Computed values

vertical BiTeBr/BiOI heterostructure of monolayers by r²SCAN+rVV10 => binding energy 10.1 meV/Å², spacing 3.60 Å, interface dipole 0.0132 eV
trigonal CaCd2As2(0001) covered by B2 NdHg(110) by r²SCAN+rVV10 => shortest distance across 2.78 Å, interface dipole -0.480 eV
rhombohedral RbPrSe2(0001)/rhombohedral RbLaO2(0001) interface by r²SCAN+rVV10 with HSE06 band edges (remark: 4f levels left out) => valence offset (film less substrate) 0.710 eV, conduction offset (film less substrate) -1.52 eV
tetragonal CuGaS2(110) covered by monoclinic ZrS3(001) by r²SCAN+rVV10 => work of separation 0.314 J/m², shortest distance across 2.37 Å, interface dipole -0.626 eV
cubic SrTiO3(110) covered by rhombohedral CsICl2(01-12) by r²SCAN+rVV10 => work of separation 0.425 J/m², shortest distance across 2.79 Å, interface dipole -0.505 eV
cubic MgS(100)/hexagonal ZnO(10-10) interface by r²SCAN+rVV10 with HSE06 band edges => valence offset (film less substrate) 0.689 eV, conduction offset (film less substrate) 2.00 eV
t-ZrO2(101) covered by rhombohedral Y2C(0001) by r²SCAN+rVV10 (remark: this method failed a lab check: work of separation) => work of separation 2.13 J/m²
LaOI on ZrS2 by HSE06 with r²SCAN's spin-orbit shift => calculated lower sheet's gap 1.98 eV, calculated upper sheet's gap 4.50 eV